Calculated properties

Crystal & Symmetry & Case & Method & Remark & Result \\
\hline
MgCdS2 & R3m & Br substituting for S (next to 1 Cd and 3 Mg), 1 in 14 & PBE+D3 & doubtful: it includes the strain energy of another functional's geometry & substitution energy 1.26 eV \\
Mg$_{2}$SnSiN$_{4}$ & Pc, no. 7 & - & PBEsol & - & directionally averaged hole effective mass (harmonic mean) 1.143 m0 \\
gallium monosulfide & R$\bar{3}$m, no. 166 & 2D sheet, layer number N = 1 & PBE+D3(BJ) & - & electron effective mass m* 0.22 m0 \\
SrZrBi$_{2}$ (11$\bar{2}$0) surface & R$\bar{3}$m, no. 166 & 4.3 Å thick film & PBEsol & - & conduction band minimum below the vacuum level 3.47 eV \\
thallium arsenic selenide (11$\bar{2}$0) surface & R3m, no. 160 & 9.7 Å thick film & PBEsol & - & IP 4.66 eV \\
CdO & F-43m & neutral H interstitial, 32-atom cell, O-rich & PBE+D3(BJ) & doubtful: it includes the strain energy of another functional's geometry & E$_{form}$ -0.30 eV \\
Mg$_{3}$Zn$_{5}$Te$_{8}$ & Cm, no. 8 & - & PBE & - & directionally averaged hole effective mass (harmonic mean) 0.300 m0; alloy formation enthalpy from the P63mc parent compounds MgTe and ZnTe 13.35 meV per atom \\
FeNi$_{3}$Si$_{2}$ & Amm2, no. 38 & - & PET-OMat-S (machine-learned potential) & - & cell volume per atom 11.0 Å3/atom \\